A (111) slab of Sc₆Al₂O in Fm-3m (10.1 Å film) was studied in HSE06 (remark: doubtful: it includes the strain energy of another functional's geometry), where its surface formation energy equals 1.33 J m-2.

A (10-10) slab of MgIn₂As₂ in P6₃/mmc (10.5 Å film) was studied in r2SCAN, where its surface formation energy equals 1.01 J m-2.

Within HSE06, a (100) slab of CaPt₃P in I4mm (8.0 Å film) (remark: doubtful: it includes the strain energy of another functional's geometry) is found to have a surface formation energy of 1.15 J m-2.

Within vdW-DF-cx, a (010) slab of La₃Pt₄Ge₂ in C2/m (8.6 Å film) (remark: doubtful: it includes the strain energy of another functional's geometry) is found to have a surface formation energy of 1.48 J m-2.

Within EAM (force field), a (110) slab of Ti₄Fe₅Al in P4/mmm (8.2 Å film) is found to have a surface formation energy of 1.68 J m-2.

A (10-10) slab of SrAgCu₂Sb₂ in P-3m1 (7.6 Å film) was studied in HISS (remark: doubtful: it includes the strain energy of another functional's geometry), where its surface formation energy equals 0.73 J m-2.

Within HSE06, the (11-20) surface of La3Bi2Te in P-3m1 (4.6 Å film) (remark: doubtful: it includes the strain energy of another functional's geometry) is found to have a surface formation energy of 0.76 J m-2.

Within r²SCAN+D3(BJ), a (10-10) slab of Mg₃PtGa₃Ge₂ in P-62m (5.8 Å film) is found to have a surface formation energy of 1.12 J m-2.

A (100) slab of K₂LiScCl₆ in I4/m (3.4 Å film) was studied in MACE-MPA-0+D3(BJ) (machine-learned potential), where its surface formation energy equals 0.45 J m-2.

The (010) surface of Cd3Zn2SeTe4 in Imm2 (6.6 Å film) was studied in HSE06, where its surface formation energy equals 0.29 J m-2.

Within r²SCAN+SOC, a (0001) slab of Au₂CuZn₄ in R-3m (20.4 Å film) is found to have a surface formation energy of 0.92 J m-2.

A (010) slab of ScAuSnS₂Se in Cmcm (7.0 Å film) was studied in vdW-DF2 (remark: doubtful: it includes the strain energy of another functional's geometry), where its surface formation energy equals 0.24 J m-2.